{"compound": "amorphous HfO2/monolayer WS2 stack", "system": "Hf atom (bonded to 6 O at 1.93 to 2.41 Å; 2.5 Å from the defect's centre; 6.1 Å into the amorphous HfO2 from the interface) at an O vacancy (charge +2; 4.2 Å into the amorphous HfO2 from the interface) in a stack", "method": "PBEsol ΔSCF on HSE06+D3(BJ) geometries", "remark": "atoms' shifts narrowly missed their lab check; one small model of the interface; the frozen core made Hf's shifts 21% too large in test molecules", "Hf 4f core-level shift with respect to the mean binding energy in the interior of a-HfO2 without the defect [eV]": 0.42, "initial-state Hf 4f CLS vs. the mean line of the defect-free a-HfO2 interior [eV]": 0.39, "core-hole relaxation contribution to the Hf 4f chemical shift vs. the defect-free a-HfO2 interior average [eV]": 0.03}
{"compound": "BAs", "space_group": "F-43m", "system": "(111) slab, relaxed 1×1 slab with B and As terminations, thickness 19.3 Å, interlayer spacing at the cut 2.07 Å, outermost B of the B-terminated surface", "method": "r2SCAN", "remark": "may depend on the slab's thickness", "outward displacement from the ideal bulk position [angstrom]": -0.22, "in-plane displacement from the bulk position [angstrom]": 0.00, "Bader charge [e]": 0.22, "minimum B-As distance [angstrom]": 1.999, "magnetic moment on the atom [μ_B]": 0.32}
{"compound": "third transition state for Ge–O bond cleavage in Ge(OH)3-OGe(OH)3 (GeO2 cluster model) by HF in water", "system": "6 further explicit waters, etchant at 1 mol/L, associative path; at this point: Ge-O breaks", "method": "ωB97M-V/SMD//B3LYP-D4", "Wiberg index of the scissile Ge–O bond to the leaving group": 0.08, "intrinsic atomic orbital partial charge on the central germanium atom [e]": 1.82, "q_IAO(leaving O) [e]": -0.85}
{"compound": "anosovite-type Ta3N5", "system": "Ir_Ta defect, 8f Wyckoff site, 6 N neighbours at a mean 2.09 Å, elemental reservoirs", "method": "HSE06", "remark": "a hybrid suits this metal reservoir poorly; not checked against measurements", "formation energy at the VBM for charge state 0 [eV]": 7.07, "formation energy at the VBM for charge state -1 [eV]": 8.08, "formation energy at the VBM for charge state -2 [eV]": 9.66}
{"compound": "wurtzite GaN", "space_group": "P6_3mc", "system": "B_Ga–Ga_i, charge 0, spin 1/2, about Cs symmetry, nucleus: Ga with 3 N at 1.93 to 1.95 Å and 1 B at 2.02 Å, 2.74 Å from the atom with the most spin", "method": "DD-PBE0 on HSE06 geometries", "remark": "the isotropic part lacks core polarization", "A_iso(⁶⁹Ga) [MHz]": 884, "Ga-69 dipolar hyperfine constant A_dip (A∥ = A_iso + 2A_dip) [MHz]": 61.3}
{"compound": "Se-for-anion substituted Pca21 ZrO2, 3.12% of the anion sites", "system": "at zero stress, Zr32O62Se2 supercell without domain walls, tensor axes: 1 long axis, 3 along P (P = 0 in fluorite)", "method": "r²SCAN+rVV10", "e33^clamped-ion [C/m²]": 0.56, "e33 − e33^(0), with e33^(0) the clamped-ion term [C/m²]": -2.44, "clamped-ion elastic stiffness C33 [GPa]": 387}
{"compound": "2H-AlN", "system": "Al_i defect, μ_tot(q = 0) = 1 μB, μ_tot(q = -1) = 0 μB, q = 0 in a metastable atomic configuration", "method": "DD-r²SCAN", "mass-weighted structural difference ΔQ = (Σ m_i ΔR_i²)^½ between charge states 0 and -1 [amu^½ Å]": 4.82, "maximum ionic displacement between the 0 and -1 charge states [angstrom]": 0.47}
{"compound": "luzonite Ga3AlAs4", "space_group": "P-43m", "system": "Cd on Ga's site, an ordered alloy", "method": "r2SCAN", "cadmium Bader net charge at a total defect charge of -1 [e]": 0.52}
{"compound": "Cl/CoSi(100) (Co/Si termination, Si precoverage 13.7 nm⁻²)", "system": "surface cell area 1.17 nm²", "method": "rev-vdW-DF2", "smallest bond length between Cl of the adsorbate and Si of the surface [angstrom]": 2.10}
{"compound": "solid Cd(C8H18O4)(hfac)2 (C8H18O4 has SMILES COCCOCCOCCOC)", "system": "molecular crystal, orthorhombic Pna2_1, primitive cell with 4 formula units", "method": "rev-vdW-DF2", "remark": "this method missed its lab check on differences between like compounds; probably too high, as the crystal has no thermal expansion or disorder; a very soft mode may overstate the entropy and pressure", "entropy change on sublimation at 298 K and 1 bar [J/(mol K)]": 268}
{"compound": "a-SiO2 (4.1 F/nm²)", "system": "etch step (*O)SiF3 + *Si-F → *O-*Si + SiF4(g), where the two that stay were already bonded before the step (SiF4 leaving, with a neighbour's F; once the site has reacted with 1 HF), reacting Si initially has nearest neighbors F at 1.56, 1.57 and 1.57 Å and O at 1.61 Å and loses its bond to the one at 1.61 Å, 1.45 nm² cell", "method": "HSE06-D3(BJ)//r²SCAN+rVV10", "remark": "r2SCAN+rVV10 missed its lab check on desorption; one patch of a glass that a learned potential made; one site of one small amorphous model; the surface is metastable, as it has a lower form", "ΔE for the reaction giving separated products [eV]": 3.32}
{"compound": "OH-terminated amorphous HfO2 (6.7 OH nm⁻²)", "system": "N atom (bonded to 2 C and Si, and to Hf of the surface) of intact adsorbed SiH3(NEt2), surface coverage 0.84 nm⁻²", "method": "PBEsol ΔSCF on r²SCAN+rVV10 geometries", "remark": "not checked against measurements; one small patch, and a learned potential made the glass", "core-level N 1s binding-energy shift (relative to N bonded to 2 C and Si in gaseous SiH3(NEt2)) [eV]": -0.51}